hydroxylated monoclinic ZrO2(-111), with 4.5 bridging OH per nm², surface Zr atom (bonded to 6 O, and to N of the adsorbate; 1.5 Å below the adsorbate-free surface's top heavy atom; one of 2 alike) beside the adsorbed product of the step O-Zr(NMe2)3* + O3 → O-Zr(NMe2)2(NMeCH2-OOOH)* (earlier: Zr(NMe2)4 binds at O-H and loses NMe2 as HNMe2), coverage 0.75 per nm² | PBEsol ΔSCF on r2SCAN+rVV10 geometries (remark: its lab check passed, but had no case like this; its calibration, in a metal, may not carry over; the product may have lower forms; less sure for a transition metal in a compound) | Zr 3d5/2 XPS binding energy referred to the vacuum level of the surface before adsorption and calibrated to a single measured peak 185.71 eV